At the PET-OMat-S (machine-learned potential) level, Cu₄MnTe₂Se₂ (C2) shows a transverse sound velocity vt of the polycrystalline aggregate of 1.720 km/s and an elastic-constant Debye temperature TD of 206.7 K.
At the rVV10 level, a two-dimensional crystal of Ta₂Mo₃S₅Se₅ (Cm) (1L) (remark: doubtful) shows a work function of 5.62 eV.
At the r²SCAN+SOC level, the (110) surface plane of Ca₄AgCuN₂ (Amm2) (t_film = 5.7 Å) (remark: doubtful: it includes the strain energy of another functional's geometry) shows an E_surf of 0.99 J/m2.
At the SOGGA level, the (110) surface plane of CaPb (P4/mmm) (t_film = 5.0 Å) (remark: doubtful: it includes the strain energy of another functional's geometry) shows an E_surf of 0.57 J/m2.
According to evGW0@r²SCAN, a two-dimensional crystal of rhombohedral tungsten(IV) sulfide (1L) has a calculated lowest direct bandgap of 3.034 eV. Experiment gives bulk WS2 (3R, R3m) a smallest direct gap of 2.06 eV (77 K, A exciton transition energy, exciton binding not added).
At the r²SCAN level, an As-on-O substitution (As_O) in rhombohedral perovskite lanthanum aluminium oxide (sublattice concentration 1/24) shows a total spin moment ms of the cell of 1 Bohr magnetons and a largest atomic spin magnetic moment of 0.326 Bohr magnetons.
At the LDA level, a neutral Te-on-As antisite (Te_As) (site 2 of 2) in La₆BiAs₃Te₂ (P1̄) (calculated in a cell of 36 atoms) shows an electronic density of states near the Fermi level (within about 0.4 eV) of 0.378 states/eV per atom.
At the GGA-PBEsol level, the (100) surface of Au4Ag5In (C2/m) (21.7 Å film) shows an E_surf of 1.18 J/m2.
According to GGA-PBEsol, Co₃Ga₂Sn₂ (C2/m) (remark: doubtful: it relaxed to a cell whose proportions differ from the given one's by over 8%) has a net magnetization of 0.10 μB/atom.
According to HISS, the (100) surface plane of In₄PAs₃ (Pmn2₁) (t_film = 8.5 Å) has an electron affinity (EA) of 3.79 eV.
According to r²SCAN+SOC, a neutral B interstitial (Bᵢ) in SrPd₄Si₂ (P4₂/mnm) (28-atom supercell, elemental reference states) (remark: doubtful: it includes the strain energy of another functional's geometry) has a defect formation energy of 1.16 eV.
According to r²SCAN+rVV10, the (0001) surface plane of MgMn₂F₆ (R3̄) (t_film = 20.3 Å) has a net magnetization of 1.11 μB/atom.